DFT results

r2SCAN run on monoclinic Pd4Ti2ZrP4 (Pm, no. 6) finished: imaginary part of the dielectric constant due to interband transitions at 3 eV = 14, imaginary part of the dielectric constant due to interband transitions at 5 eV = 7.4
r2SCAN run on tetragonal Sn8RhCa2 (P4/mmm, no. 123) finished: imaginary part of the dielectric constant due to interband transitions at 0.5 eV = 121, imaginary part of the dielectric constant due to interband transitions at 0.75 eV = 107, imaginary part of the dielectric constant due to interband transitions at 1 eV = 86, imaginary part of the dielectric constant due to interband transitions at 1.25 eV = 63, imaginary part of the dielectric constant due to interband transitions at 1.5 eV = 42, imaginary part of the dielectric constant due to interband transitions at 2 eV = 26